antifluorite Na2Se [Fm-3m] | RS-DDH | calculated widest gap near the Fermi level 3.680 eV | calculated gap between filled and empty levels 3.680 eV